{"formula": "Al₂PSb", "sg": "R3m, rhombohedral", "xc": "GW (G0W0 from PBE)", "calculated direct gap Eg,dir [eV]": 1.141}